First-principles data

Formula, Space group, Method, Remark, Magnetization M [μB per atom]
monoclinic Ge2SiO4(BO3), P2, r2SCAN+rVV10, -, 0.00
rhombohedral RbZn4AsP2, R-3m, r2SCAN, -, 0.00
monoclinic Rb2Sr2W3O12, C2, r2SCAN, -, 0.00
rhombohedral Sr2Y2P3H, R-3m, HSE06, -, 0.00
KAlW2O8, P-3m1, r2SCAN, -, 0.00
rhombohedral Pd3InSnS2, R-3m, r2SCAN, -, 0.00
orthorhombic Cs2WO4, Pnma, r2SCAN, -, 0.00
monoclinic HI3O8, P21/c, r2SCAN+D4, -, 0.00
monoclinic LiAl2Se3Br, Cm, PBEsol, -, 0.00
NdPt3B2, P6/mmm, r2SCAN, 4f moments left out; the magnetic order is undecided, 0.05
trigonal Y2SbO2, P-3m1, r2SCAN+rVV10, -, 0.00
hexagonal CaPtP, P63/mmc, r2SCAN, -, 0.00
CaIrIn5, P4/mmm, PBE, -, 0.00
rhombohedral Bi2PoSe2, R-3m, r2SCAN+rVV10, -, 0.00
hexagonal LiHg2, P6/mmm, r2SCAN, -, 0.00
tetragonal LiPbSeBr, P4/nmm, optB86b-vdW, -, 0.00
L21 Ru2TiSn, -, r2SCAN, -, 0.00
cubic Na3OBr, Pm-3m, r2SCAN+rVV10, -, 0.00
trigonal PbSb2O6, P-31m, r2SCAN, -, 0.00
tetragonal CsLi2PbCl5, P4/mmm, r2SCAN+rVV10, -, 0.00
tetragonal Ca5Au3, I4/mcm, r2SCAN, -, 0.00
BiPdTe, P-3m1, r2SCAN+rVV10, -, 0.00
CdSb7As, P3m1, PBEsol, -, 0.00
Cs2Cu2TiSe4, P42/mcm, r2SCAN, -, 0.00